{"formula": "wurtzite CoO(0001) with 5.7 bridging OH per nm² (a model of cobalt's native oxide)", "case": "reaction pyridine → C5H4N* + H* (by C-H scission), 1.40 nm² cell, gas at 10 Pa", "xc": "transition-state theory on r2SCAN+rVV10", "remark": "this method missed its lab check on sticking probabilities; a lower path may exist; includes a rearrangement of the surface; other bonds change too", "activation energy for reaction out of the adsorbed state from the Arrhenius equation at 250 °C [eV]": 0.91, "log10 of the first-order pre-exponential factor for reaction of the adsorbed species in s⁻¹ at 250 °C": 12.9, "log10 of the rate constant from the adsorbed state in s⁻¹ at 250 °C": 4.1, "log10 of the forward rate per site in s⁻¹ at 250 °C, ignoring the reverse reaction": 2.5}
{"formula": "amorphous SiO₂ surface bearing 4.1 OH groups per nm²", "case": "reaction [C2H3O2]* + Ru(cymene)(chd) → [C2H3O2]Ru(cymene)* + chd (Ru(cymene)(chd) = (1,3-cyclohexadiene)(p-cymene)ruthenium) at a full inhibitor layer of acetic acid (bound by AcOH + OH* → C2H3O2* + H2O; 3.4 per nm²), 1.45 nm² cell, gas at 10 Pa", "xc": "transition-state theory on optB88-vdW//r2SCAN+rVV10", "remark": "not checked against measurements; from a constrained structure, not a true saddle; one patch of a glass that a learned potential made; the products lie above the transition state; the slab has a lower form; with estimated vibrations", "activation energy for reaction out of the adsorbed state from the Arrhenius equation at 250 °C [eV]": 2.76, "log10 of the rate constant from the adsorbed state in s⁻¹ at 250 °C": -14.4, "log10 of the reaction probability at 250 °C": -26.1}
{"formula": "bare tungsten(110)", "case": "reaction [C2H5O]* + HfI4 → I* + [C2H5O]HfI3 at a full inhibitor layer of ethanol (bound by EtOH → C2H5O* + ½ H2; 6.7 per nm²), 1.48 nm² cell, gas at 10 Pa", "xc": "transition-state theory on optB88-vdW//r2SCAN+rVV10", "remark": "not checked against measurements; a lower path may exist; from a constrained structure, not a true saddle; with estimated vibrations", "activation energy for reaction out of the adsorbed state from the Arrhenius equation at 250 °C [eV]": 0.88, "log10 of the rate constant from the adsorbed state in s⁻¹ at 250 °C": 3.6, "log10(k_−1/s⁻¹) for the reverse step at 250 °C": 3.6, "log10 of the reaction probability at 250 °C": -8.0}
{"formula": "amorphous Si₃N₄ functionalized with fluorine at 4.3 atoms/nm² and NH at 4.3 groups/nm²", "case": "reaction N-H* + Ru(tmm)(CO)3 → N-Ru(CO)3(tmm·H)* (Ru(tmm)(CO)3 = tricarbonyl(trimethylenemethane)ruthenium), 1.16 nm² cell, gas at 10 Pa", "xc": "transition-state theory on HSE06-D3(BJ)//r2SCAN+rVV10", "remark": "r2SCAN+rVV10 missed its lab check on sticking probabilities; its edge-sharing tetrahedra may be unusually reactive; one patch of a glass that a learned potential made; the saddle may be that of another motion; the slab has a lower form", "activation energy for reaction out of the adsorbed state from the Arrhenius equation at 250 °C [eV]": 1.49, "log10 of the rate constant from the adsorbed state in s⁻¹ at 250 °C": -1.9, "log10(k_−1/s⁻¹) for the reverse step at 250 °C": 1.7, "log10 of the forward rate per site in s⁻¹ at 250 °C, ignoring the reverse reaction": -8.5}
{"formula": "amorphous HfO₂ surface bearing 6.7 OH groups per nm²", "case": "reaction O-H* + HfCl4 → O-HfCl3* + HCl at a full inhibitor layer of CF3COOH (bound by CF3COOH + OH* → C2O2F3* + H2O; 4.2 per nm²), less one molecule per cell,, 1.19 nm² cell, gas at 10 Pa", "xc": "transition-state theory on HSE06-D3(BJ)//r2SCAN+rVV10", "remark": "not checked against measurements; from a constrained structure, not a true saddle; one patch of a glass that a learned potential made; the products lie above the transition state; with estimated vibrations", "activation energy for reaction out of the adsorbed state from the Arrhenius equation at 250 °C [eV]": 0.77, "log10 of the rate constant from the adsorbed state in s⁻¹ at 250 °C": 5.7, "log10 of the reaction probability at 250 °C": -5.7}
{"formula": "bare ruthenium(0001)", "case": "reaction Ru(EtCp)(dmpd) → C14H19Ru* + H* (by C-H scission; Ru(EtCp)(dmpd) = (2,4-dimethylpentadienyl)(ethylcyclopentadienyl)ruthenium) at a full inhibitor layer of butylphosphonic acid (bound by BuPO3H2 → PC4H10O3* + ½ H2; 5.7 per nm²), less one molecule per cell,, 1.57 nm² cell, gas at 10 Pa", "xc": "transition-state theory on optB88-vdW//r2SCAN+rVV10", "remark": "not checked against measurements; a higher saddle may lie on the way; an unconfirmed saddle; the reference layer relaxed to a lower form; with estimated vibrations", "activation energy for reaction out of the adsorbed state from the Arrhenius equation at 250 °C [eV]": 2.94, "log10 of the rate constant from the adsorbed state in s⁻¹ at 250 °C": -14.3, "log10 of the reaction probability at 250 °C": -27.0}
{"formula": "bare molybdenum(110)", "case": "reaction [C8H17S]* + MoCl5 → Cl* + [C8H17S]MoCl4* at a full inhibitor layer of 1-octanethiol (bound by OctSH → C8H17S* + ½ H2; 5.9 per nm²), 1.54 nm² cell, gas at 10 Pa", "xc": "transition-state theory on optB88-vdW//r2SCAN+rVV10", "remark": "not checked against measurements; from a constrained structure, not a true saddle; the adsorbed precursor is ionized, so this holds only at about one per cell; the top may be a constrained point on the way into the layer; with estimated vibrations", "activation energy for reaction out of the adsorbed state from the Arrhenius equation at 400 °C [eV]": 3.34, "log10 of the rate constant from the adsorbed state in s⁻¹ at 400 °C": -12.6}
{"formula": "bare copper(111)", "case": "reaction [C2H5O]* + Hf(MeCp)2Me(OMe) → Me* + [C2H5O]Hf(MeCp)2(OMe) (Hf(MeCp)2Me(OMe) = methoxo(methyl)bis(methylcyclopentadienyl)hafnium) at a full inhibitor layer of ethanol (bound by EtOH → C2H5O* + ½ H2; 4.7 per nm²), less one molecule per cell,, 1.48 nm² cell, gas at 10 Pa", "xc": "transition-state theory on optB88-vdW//r2SCAN+rVV10", "remark": "not checked against measurements; a higher saddle may lie on the way; an unconfirmed saddle; with estimated vibrations", "activation energy for reaction out of the adsorbed state from the Arrhenius equation at 250 °C [eV]": 1.08, "log10 of the rate constant from the adsorbed state in s⁻¹ at 250 °C": 1.1, "log10(k_−1/s⁻¹) for the reverse step at 250 °C": -2.4, "log10 of the reaction probability at 250 °C": -7.4}
{"formula": "pristine (100) surface of TiN", "case": "reaction [C5H4N]* + Ru(EtCp)2 → EtCp* + [C5H4N]Ru(EtCp)* (Ru(EtCp)2 = bis(ethylcyclopentadienyl)ruthenium) at a full inhibitor layer of pyridine (bound by pyridine → C5H4N* + ½ H2; 4.5 per nm²), 1.78 nm² cell, gas at 10 Pa", "xc": "transition-state theory on rev-vdW-DF2//r2SCAN+rVV10", "remark": "not checked against measurements; from a constrained structure, not a true saddle; with estimated vibrations", "activation energy for reaction out of the adsorbed state from the Arrhenius equation at 250 °C [eV]": 8.46, "log10 of the rate constant from the adsorbed state in s⁻¹ at 250 °C": -68.0, "log10 of the reaction probability at 250 °C": -81.6}
{"formula": "pristine C54-TiSi₂(001)", "case": "reaction Hf(NMe2)4 → C8H23HfN4* + H* (by C-H scission; Hf(NMe2)4 = tetrakis(dimethylamido)hafnium) at a full inhibitor layer of bis(dimethylamino)dimethylsilane (bound by SiMe2(NMe2)2 → SiC4H12N* + C2H6N*; 1.3 per nm²), 1.57 nm² cell, gas at 10 Pa", "xc": "transition-state theory on r2SCAN+rVV10", "remark": "not checked against measurements; the slab has a lower form; with estimated vibrations", "activation energy for reaction out of the adsorbed state from the Arrhenius equation at 250 °C [eV]": 1.57, "log10 of the first-order pre-exponential factor for reaction of the adsorbed species in s⁻¹ at 250 °C": 8.1, "log10 of the rate constant from the adsorbed state in s⁻¹ at 250 °C": -7.0, "log10 of the reaction probability at 250 °C": -20.5}
{"formula": "a-Al₂O₃ (F coverage: 7.2 nm⁻²)", "case": "reaction MoO2Cl2 → MoO2Cl* + Cl* at a full inhibitor layer of aniline (bound by aniline → aniline*; 0.9 per nm²), 1.11 nm² cell, gas at 10 Pa", "xc": "transition-state theory on rev-vdW-DF2//r2SCAN+rVV10", "remark": "not checked against measurements; from a constrained structure, not a true saddle; one patch of a glass that a learned potential made; the constraint may raise the top; the slab has a lower form; with estimated vibrations", "activation energy for reaction out of the adsorbed state from the Arrhenius equation at 400 °C [eV]": 0.65, "log10 of the rate constant from the adsorbed state in s⁻¹ at 400 °C": 8.4, "log10 of the forward rate per site in s⁻¹ at 400 °C, ignoring the reverse reaction": 0.4}
{"formula": "amorphous Ta₂O₅ surface bearing 4.7 OH groups per nm²", "case": "reaction Mo(CO)6 → Mo(CO)5* + CO, 1.27 nm² cell, gas at 10 Pa", "xc": "transition-state theory on ωB97M-V//r2SCAN+rVV10", "remark": "r2SCAN+rVV10 missed its lab check on sticking probabilities; one patch of a glass that a learned potential made; the slab has a lower form", "activation energy for reaction out of the adsorbed state from the Arrhenius equation at 250 °C [eV]": 1.24, "log10 of the rate constant from the adsorbed state in s⁻¹ at 250 °C": 1.1, "log10(k_−1/s⁻¹) for the reverse step at 250 °C": 6.4, "log10 of the reaction probability at 250 °C": -9.0}
{"formula": "hydroxylated monoclinic ZrO2(-111), with 4.5 bridging OH per nm²", "case": "reaction O-H* + MoCl5 → O-MoCl4* + HCl at a full inhibitor layer of acetylacetone (enol) (bound by Hacac + OH* → C5H7O2* + H2O; 3.0 per nm²), less one molecule per cell,, 1.33 nm² cell, gas at 10 Pa", "xc": "transition-state theory on rev-vdW-DF2//r2SCAN+rVV10", "remark": "not checked against measurements; from a constrained structure, not a true saddle; the reference layer relaxed to a lower form; the top may be a constrained point on the way into the layer; with estimated vibrations", "activation energy for reaction out of the adsorbed state from the Arrhenius equation at 400 °C [eV]": 0.59, "log10 of the rate constant from the adsorbed state in s⁻¹ at 400 °C": 6.8, "log10(k_−1/s⁻¹) for the reverse step at 400 °C": 4.7, "log10 of the reaction probability at 400 °C": -5.8}
{"formula": "bare cobalt(0001)", "case": "reaction MoCl5 → MoCl5* (between the inhibitors) at a full inhibitor layer of acetylacetone (enol) (bound by Hacac → C5H7O2* + ½ H2; 2.7 per nm²), 1.47 nm² cell, gas at 10 Pa", "xc": "transition-state theory on rev-vdW-DF2//r2SCAN+rVV10", "remark": "not checked against measurements; each molecule is taken to wait as the bound ion; from a constrained structure, not a true saddle; the adsorbed precursor is ionized, so this holds only at about one per cell; the inhibitors move aside, over an unknown barrier; the top may be a constrained point on the way into the layer; with estimated vibrations", "activation energy for reaction out of the adsorbed state from the Arrhenius equation at 400 °C [eV]": 1.60, "log10 of the rate constant from the adsorbed state in s⁻¹ at 400 °C": 0.5, "log10 of the forward rate per site in s⁻¹ at 400 °C, ignoring the reverse reaction": -4.5}
{"formula": "Si₀.₅Ge₀.₅(100)-(2×1) slab with one H adsorbed on each atom of the surface dimers", "case": "reaction Si-H* + BuSH → Si-SBu* + H2 (BuSH = butanethiol), 1.22 nm² cell, gas at 10 Pa", "xc": "transition-state theory on rev-vdW-DF2//r2SCAN+rVV10", "remark": "this method missed its lab check on sticking probabilities; one random arrangement of the alloy", "activation energy for reaction out of the adsorbed state from the Arrhenius equation at 250 °C [eV]": 1.36, "log10 of the rate constant from the adsorbed state in s⁻¹ at 250 °C": -1.2, "log10(k_−1/s⁻¹) for the reverse step at 250 °C": -8.4, "log10 of the reaction probability at 250 °C": -15.2}